Calculated properties

At the r2SCAN level, ZnNi3O4 (space group Pm-3m) shows a theoretical minimum direct band gap of 2.34 eV.
At the r2SCANh level, Sr3CoO4 (space group C2/c) shows a band gap calculated with the r2SCANh hybrid functional of 2.92 eV and an Eg,dir − Eg (r2SCANh) of 0.10 eV.
According to r2SCAN, ZrAsTe (space group Immm) has an E_form of -1.00 eV atom⁻¹.
According to r2SCAN, CsCuS2 (space group Cmcm) (no spin) has a calculated density of 3.06 g/cm^3 and a cohesion energy of 3.33 eV atom⁻¹.
At the r2SCAN+rVV10 level, K3MnCl5 (space group P6_3/mcm) shows a mean atomic volume of 25.4 A^3/atom.
According to r2SCAN, UNiAs (space group P63/mmc) has an E(lowest non-FM order) − E(FM) of -53 meV per magnetic atom.
According to r2SCAN+rVV10, chalcopyrite CdSiAs2 has a K0 of 71 GPa.
At the r2SCAN+D4 level, LaSBr (space group P6_3mc) shows an E_form of -2.30 eV atom⁻¹.
At the r2SCAN level, Sc2MgAlC4 (space group Immm) shows an E_form of -0.22 eV atom⁻¹.
According to r2SCAN, Li4Fe5(PO4)6 (space group P-1) has a net magnetic moment μ of 0.10 Bohr magnetons per atom.
At the PET-MAD, by heating in classical dynamics level, TlTaWO6 (space group Ima2) (temperature: 1200) shows a first structural phase transition temperature (change in average-structure symmetry, MD with a universal MLIP) of 938 K.
According to r2SCAN+U, SrLaCoO4 (space group C2/m) has a formation energy with respect to competing phases of -18 meV/atom.